DFT results

We ran DFT (LDA) on CaOF (No. 12) (biaxially strained by +1.2% in the (001) plane) and found that its mean electron mass is 1.13 electron masses. We ran DFT-PBEsol on Ba₃GeSe₄ (No. 123) and found that its mean electron mass is 0.22 electron masses. When C₁₀H₆Te₂ (No. 2) is calculated with r2SCAN+D3(BJ)-ATM, the mean electron mass is 1.75 electron masses. We ran WC on Cd5SeTe4 (I-4) and found that its mean electron mass is 0.05 electron masses. When Tl2GeSe3 (P-1) (+1.5% biaxial strain in the (001) plane) is calculated with DFT-r2SCAN (remark: doubtful), the mean electron mass is 0.63 electron masses. We ran DFT-r2SCAN on rhombohedral boron nitride (at a pressure of 6 GPa) and found that its mean electron mass is 0.45 electron masses. We ran DFT-HSE06 on thallous nitrite (No. 152) (biaxially strained by +1.2% in the (0001) plane) and found that its mean electron mass is 1.15 electron masses. When SrMg₂Sb₂O₈ (No. 148) (biaxially strained by +2.25% in the (0001) plane) is calculated with DFT-r2SCAN, the mean electron mass is 0.38 electron masses. We ran MS2 on HfPd₂O₆ (No. 162) and found that its mean electron mass is 0.59 electron masses. When C₇H₈S (No. 4) (biaxially strained by +3.6% in the (010) plane) is calculated with HSE06+D3(BJ), the mean electron mass is 1.27 electron masses. We ran r2SCAN+D3(BJ) on C22H12N2O2S (P-1) (at 1 GPa) (remark: doubtful) and found that its mean electron mass is 4.07 electron masses. We ran r2SCAN+D3(BJ) on C₁₃H₆S₁₂ (No. 2) (at a pressure of 0.5 GPa) and found that its mean electron mass is 1.95 electron masses. We ran DFT-PBEsol on LuBiO₃ (No. 161) and found that its mean electron mass is 0.89 electron masses. When C₄H₁₀F₄GeS₂ (No. 14) (at a pressure of 6 GPa) is calculated with HISS, the mean electron mass is 1.47 electron masses. We ran HISS+SOC on C10H8Br2I2N2Pd (P-1) (remark: doubtful) and found that its mean electron mass is 2.45 electron masses. When LiVPtCd (F-43m) is calculated with DFT-r2SCAN, the mean electron mass is 0.44 electron masses. We ran mBJ on ordered GaAlTe₂.₅Se₀.₅ (No. 1) and found that its mean electron mass is 0.28 electron masses. When SnHg3S4 (P-43m) (+2% biaxial strain in the (001) plane) is calculated with DFT (LDA) (remark: doubtful: the gap is so narrow that the bands may be inverted), the mean electron mass is 0.27 electron masses. We ran DFT-PBEsol on K₂BaMnV₂O₈ (No. 164) (biaxially strained by +1% in the (112̄0) plane) and found that its mean electron mass is 1.60 electron masses. We ran DFT-r2SCAN on Cs₂NaCoC₆N₆ (No. 225) (remark: doubtful) and found that its mean electron mass is 6.49 electron masses. When Pb3ZrHf2O9 (Cm) (on the lattice of Pb3ZrTi2O9) is calculated with DFT-r2SCAN, the mean electron mass is 0.32 electron masses. We ran DFT-HSE06 on delafossite CuAlO2 (R-3m) (-1% uniaxial strain along [0001]) and found that its mean electron mass is 0.70 electron masses. When NaSr2Ca2B3N6 (Fmmm) is calculated with HSE12, the mean electron mass is 0.38 electron masses. When barium zinc oxide (No. 152) is calculated with WC, the mean electron mass is 0.35 electron masses. We ran rVV10 on CH8N4O4Te (P-1) and found that its mean electron mass is 1.02 electron masses. We ran rMS-RPBEl on C₄H₇N₃S₂ (No. 14) (remark: doubtful: the cells may differ in a second way, such as a distortion that only some of them made, so their differences needn't come from the stated change) and found that its mean electron mass is 0.92 electron masses. We ran r2SCAN+rVV10 on barium lithium orthosilicate (No. 121) (+2% equibiaxial strain in (100), other strain components zero) and found that its mean electron mass is 0.51 electron masses. We ran DFT-PBEsol on AuNa₂AsS₄ (No. 31) (at the lattice parameters of AgNa₂AsS₄) and found that its mean electron mass is 0.86 electron masses. When SiO2 (Cc) (+3% shear strain between [010] and [001]) is calculated with DFT-r2SCAN, the mean electron mass is 0.55 electron masses. When SiO2 (amorphous) is measured, the electron mass is 0.5 m_e (film, tunnelling effective mass, thermally grown thin oxide, Fowler-Nordheim tunnelling). We ran DFT-r2SCAN on ZrMnRhGe (F-43m) and found that its mean electron mass is 1.69 electron masses. We ran DFT-r2SCAN on NaBaP (No. 216) and found that its mean electron mass is 0.26 electron masses. When C₄H₁₀ (No. 14) (-3.6% equibiaxial strain in (001), other strain components zero) is calculated with MGGAC, the mean electron mass is 1.98 electron masses.